Computed values

We ran PBEsol (partly with r2SCAN force constants) + T-matrix on a Ru_{C} center in zincblende carborundum (charge state q = 0) (remark: not checked against measurements; from a small supercell, whose images affect the defect strongly) and found that its lowest phonon scattering resonance frequency (sharp or broad) from phase-shift analysis is 3.0 THz.
When a Ti_{Zn} center in IGZO (ZnInGaO4) [R3m] (ordered host, defect in charge state +2) is calculated with HSE06 (partly with r2SCAN force constants) + T-matrix (remark: not checked against measurements; the defect's scattering is probably a little low; a charged defect's resonance can depend on the cell's size; the real, disordered material conducts heat much less well), the lowest phonon scattering resonance frequency (sharp or broad) from phase-shift analysis is 2.5 THz.
We ran PBEsol (partly with r2SCAN force constants) + T-matrix on a Be_{In} center in bixbyite indium sesquioxide (host In site symmetry: C2, defect charge: -1, relaxed Be position: off-site) (remark: not checked against measurements; the defect's scattering is probably a little low; a charged defect's resonance can depend on the cell's size) and found that its lowest phonon scattering resonance frequency (sharp or broad) from phase-shift analysis is 4.6 THz.
We ran PBEsol (partly with r2SCAN force constants) + T-matrix on Nb on Si's site in zinc-blende GeSi [F-43m] (ordered model, charge -1, 2 unpaired electrons) (remark: not checked against measurements; leaves out scattering by the defect's spin or reorientation; from a small supercell, whose images affect the defect strongly; the real, disordered material conducts heat much less well) and found that its lowest phonon scattering resonance frequency (sharp or broad) from phase-shift analysis is 1.7 THz.
We ran r2SCAN + T-matrix on a Ba_{Ga} center in gallium(III) nitride (GaN) (q = -1) (remark: not checked against measurements; the defect's scattering is probably a little low; a charged defect's resonance can depend on the cell's size) and found that its lowest phonon scattering resonance frequency (sharp or broad) from phase-shift analysis is 2.3 THz.
We ran HSE06 (partly with r2SCAN force constants) + T-matrix on a P_{O} center in monoclinic hafnium dioxide (net defect charge +5, phosphorus displaced on relaxation to a quasi-interstitial position by the empty threefold oxygen site) (remark: not checked against measurements; the defect's scattering is probably a little low; a charged defect's resonance can depend on the cell's size; the host's anharmonic force constants fit less well than usual) and found that its lowest phonon scattering resonance frequency (sharp or broad) from phase-shift analysis is 3.0 THz.
When a Li_{Ge} center in germanium (Ge) (-1 charge state with 2 unpaired e⁻) is calculated with HSE06 (partly with r2SCAN force constants) + T-matrix (remark: not checked against measurements; leaves out scattering by the defect's spin or reorientation; rough, as its electronic state depends on the k-points; rough, as an atom is too loosely held to be harmonic), the lowest phonon scattering resonance frequency (sharp or broad) from phase-shift analysis is 1.2 THz.
When a Zn_{C} center in cubic diamond (carbon) (q = -2) is calculated with r2SCAN + T-matrix (remark: not checked against measurements), the lowest phonon scattering resonance frequency (sharp or broad) from phase-shift analysis is 8.1 THz.
When a C_{O} center in alpha-aluminium oxide (charge state -1, 1 unpaired electron) is calculated with HSE06 (partly with r2SCAN force constants) + T-matrix (remark: not checked against measurements; the defect's scattering is probably a little low; a charged defect's resonance can depend on the cell's size; leaves out scattering by the defect's spin or reorientation), the lowest phonon scattering resonance frequency (sharp or broad) from phase-shift analysis is 7.7 THz.
When an As_{B} center in zincblende boron monophosphide [F-43m] (charge state q = 0) is calculated with HSE06 (partly with r2SCAN force constants) + T-matrix (remark: not checked against measurements; rough, as its electronic state depends on the k-points; the force constants are rough), the lowest phonon scattering resonance frequency (sharp or broad) from phase-shift analysis is 3.4 THz.
We ran HSE06 (partly with r2SCAN force constants) + T-matrix on a vanadium substitutional on Mg in magnesia (MgO) (charge q = 0, 2S = 3) (remark: not checked against measurements; leaves out scattering by the defect's spin or reorientation) and found that its lowest phonon scattering resonance frequency (sharp or broad) from phase-shift analysis is 14 THz.
We ran PBEsol (partly with r2SCAN force constants) + T-matrix on the selenium monovacancy (V_Se) in zinc(II) selenide (ZnSe) (q = +2) (remark: not checked against measurements; the defect's scattering is probably a little low; a charged defect's resonance can depend on the cell's size; a lower structure may have been missed; this charge state may not be the stable one) and found that its lowest phonon scattering resonance frequency (sharp or broad) from phase-shift analysis is 2.8 THz.
When a N_{As} center in indium(III) arsenide (InAs) (charge state q = 0) is calculated with HSE06 (partly with r2SCAN force constants) + T-matrix (remark: not checked against measurements), the lowest phonon scattering resonance frequency (sharp or broad) from phase-shift analysis is 2.0 THz.
When an I_{Si} center in elemental silicon (Si) (charge state +2, 1 unpaired electron) is calculated with PBEsol (partly with r2SCAN force constants) + T-matrix (remark: not checked against measurements; leaves out scattering by the defect's spin or reorientation; from a small supercell, whose images affect the defect strongly), the lowest phonon scattering resonance frequency (sharp or broad) from phase-shift analysis is 2.0 THz.
When a Ge_{Al} center in aluminium nitride (AlN) (q = +1) is calculated with r2SCAN + T-matrix (remark: not checked against measurements; the defect's scattering is probably a little low; a charged defect's resonance can depend on the cell's size), the lowest phonon scattering resonance frequency (sharp or broad) from phase-shift analysis is 6.7 THz.
When a Bi_{In} center in indium(III) phosphide (InP) (charge state q = 0) is calculated with PBEsol (partly with r2SCAN force constants) + T-matrix (remark: not checked against measurements; from a small supercell, whose images affect the defect strongly), the lowest phonon scattering resonance frequency (sharp or broad) from phase-shift analysis is 1.4 THz.